First-principles data

According to DFT (r2SCAN), the (001) surface of YBiO4 in P2/c (ending in half a plane of O over half a plane of O, O and YBi) has a surface relaxation Δz of the outer O atoms (relative to the slab center, outward positive) of -0.40 Å.